According to DFT-LDA, a neutral gallium-on-phosphorus antisite defect (Ga<sub>P</sub>) in ordered In<sub>0.75</sub>Ga<sub>0.25</sub>P [No. 215] (32-atom supercell) has a theoretical gap between filled and empty levels of 0.000 eV. At the DFT (PBEsol) level, In<sub>3</sub>NP<sub>2</sub> [No. 156] shows a theoretical gap between filled and empty levels of 0.000 eV. At the DFT (PBEsol) level, cadmium substituting for aluminum (Cd<sub>Al</sub>) in Ba<sub>2</sub>AlTaO<sub>6</sub> (barium aluminum tantalate) [No. 225] (substitution level 1/4) shows a theoretical gap between filled and empty levels of 0.000 eV. According to MS2, cadmium substituting for aluminum (Cd<sub>Al</sub>) (4-fold site) in Al<sub>2</sub>NP [No. 156] (25% Cd-doped) has a theoretical gap between filled and empty levels of 0.000 eV. According to PBE0@PBE, nitrogen substituting for oxygen (N<sub>O</sub>) (next to 1 Si) in ordered Sn<sub>0.5</sub>Si<sub>0.5</sub>O<sub>2</sub> [No. 65] (+0.8% biaxial strain in the (001) plane ({001} in the parent tetragonal cell), 1/16 doping) has a theoretical gap between filled and empty levels of 3.102 eV, a net spin moment of the cell of 1 μB and a largest spin moment on one atom of 0.270 μB. At the DFT (PBE) level, gold substituting for zinc (Au<sub>Zn</sub>) (site 2 of 3) in Cd<sub>2</sub>Hg<sub>3</sub>Zn<sub>3</sub>S<sub>8</sub> [No. 156] (16.7% Au-doped) shows a theoretical gap between filled and empty levels of 0.000 eV. According to DFT-LDA, nitrogen substituting for carbon (N<sub>C</sub>) (site 3 of 5) in ordered Sn<sub>0.2</sub>Si<sub>0.8</sub>C [No. 160] (substitution level 1/20) has a theoretical gap between filled and empty levels of 0.000 eV. At the PBE0@PBE level, phosphorus substituting for oxygen (P<sub>O</sub>) (site 3 of 4) in orthorhombic lanthanum tantalate (substitution level 1/16) shows a theoretical gap between filled and empty levels of 2.212 eV, a net spin moment of the cell of 1 μB and a largest spin moment on one atom of 0.255 μB. According to SCAN, a neutral missing silicon atom (v<sub>Si</sub>) (site 9 of 9) in ordered Ge<sub>0.1</sub>Si<sub>0.9</sub> [No. 8] (30-atom supercell) has a theoretical gap between filled and empty levels of 0.000 eV. At the DFT-LDA level, Ga<sub>3</sub>NP<sub>2</sub> [No. 156] shows a theoretical gap between filled and empty levels of 0.000 eV. At the HSE06@PBE level, a neutral arsenic-on-aluminum antisite defect (As<sub>Al</sub>) (site 3 of 6) in GaAl<sub>6</sub>As<sub>7</sub> [No. 8] (42-atom supercell) shows a theoretical gap between filled and empty levels of 0.680 eV. At the HSE06 hybrid DFT level, a neutral missing gallium atom (v<sub>Ga</sub>) in Cu<sub>2</sub>InGaO<sub>4</sub> [No. 164] (32-atom supercell) shows a theoretical gap between filled and empty levels of 0.000 eV, a net spin moment of the cell of 3 μB and a largest spin moment on one atom of 0.280 μB. According to DFT (PBEsol), nitrogen substituting for carbon (N<sub>C</sub>) (6-fold site) in Sc<sub>4</sub>C<sub>3</sub> [No. 166] (4.76% N-doped) has a theoretical gap between filled and empty levels of 0.000 eV. According to DFT (PBEsol), a neutral germanium-on-silicon antisite defect (Ge<sub>Si</sub>) (site 1 of 3) in ordered Ge<sub>0.75</sub>Si<sub>0.25</sub> [No. 156] (36-atom supercell) has a theoretical gap between filled and empty levels of 0.000 eV. At the DFT-LDA level, phosphorus substituting for oxygen (P<sub>O</sub>) in anatase-type zirconium dioxide (substitution level 1/20) shows a theoretical gap between filled and empty levels of 0.471 eV. According to DFT (PBEsol), a neutral missing phosphorus atom (v<sub>P</sub>) (next to 3 Al and 1 In) in In<sub>2</sub>GaAlP<sub>4</sub> [No. 156] (32-atom supercell) (remark: doubtful: the moment doesn't fit the electron count, so bands are partly filled on this k-mesh) has a theoretical gap between filled and empty levels of 0.000 eV. According to r2SCAN meta-GGA, N substituting for O in TiO2-II [Pbcn] (1 in 16) has a theoretical gap between filled and empty levels of 1.437 eV. According to PBEsol+D3(BJ), a neutral missing bismuth atom (v<sub>Bi</sub>) (next to 6 Ba and 3 Na) in NaBaBi [No. 157] (27-atom supercell) (remark: doubtful: the moment doesn't fit the electron count, so bands are partly filled on this k-mesh) has a theoretical gap between filled and empty levels of 0.000 eV. At the DFT (PBEsol) level, a neutral missing arsenic atom (v<sub>As</sub>) (site 3 of 4) in Ga<sub>3</sub>Al<sub>5</sub>As<sub>4</sub>Sb<sub>4</sub> [No. 156] (48-atom supercell) shows a theoretical gap between filled and empty levels of 0.000 eV. At the SCAN level, Ga3As2Sb [P3m1] shows a theoretical gap between filled and empty levels of 0.000 eV. According to PBE0@PBE, a neutral germanium-on-sulfur antisite defect (Ge<sub>S</sub>) (next to 1 Ge and 2 Sn) in SnGe<sub>3</sub>S<sub>2</sub>Se<sub>2</sub> [No. 6] (32-atom supercell) has a theoretical gap between filled and empty levels of 1.012 eV. At the r2SCAN+D3(BJ) level, a neutral Hg interstitial in beta-HgS [F-43m] (32-atom cell) shows a theoretical gap between filled and empty levels of 0.000 eV. According to DFT (PBE), iron substituting for aluminum (Fe<sub>Al</sub>) (next to 3 As and 1 P) in Al<sub>3</sub>As<sub>2</sub>P [No. 156] (substitution level 1/12) (remark: doubtful: the moment doesn't fit the electron count, so bands are partly filled on this k-mesh) has a theoretical gap between filled and empty levels of 0.000 eV. According to HSEsol, phosphorus substituting for silicon (P<sub>Si</sub>) in ordered Ge<sub>0.875</sub>Si<sub>0.125</sub> [No. 156] (substitution level 1/4) has a theoretical gap between filled and empty levels of 0.000 eV.